Simulation summary

According to r2SCAN+SOC, n-type conduction in YWN₃ in Ama2 has a peak τ-scaled power factor σS²/τ at 300 K of 7.6 ×10¹⁰ W/(m K² s), a peak τ-scaled power factor σS²/τ at 600 K of 14 ×10¹⁰ W/(m K² s) and a peak τ-scaled power factor σS²/τ at 900 K of 20 ×10¹⁰ W/(m K² s).
According to r2SCAN+SOC, holes in Ga4BiAs3 in Amm2 (remark: The undoped crystal's own electrons and holes change the coefficient by 10 μV/K or more up to 10¹⁹ per cm³ at 300 K, up to 10²⁰ at 600 K and up to 10²⁰ at 900 K, and the second set's often at heavier doping and lower temperature too. Those values, of which some even have their sign reversed, hang on the overlap, and on giving electrons and holes the same relaxation time. r2SCAN can close a real gap. HSE06 gives these bands a gap of 0.04 eV) has a maximum S²σ/τ at 300 K for abs(S) ≥ 100 μV/K of 5.2 ×10¹⁰ W/(m K² s) and a maximum S²σ/τ at 600 K for abs(S) ≥ 100 μV/K of 9.3 ×10¹⁰ W/(m K² s).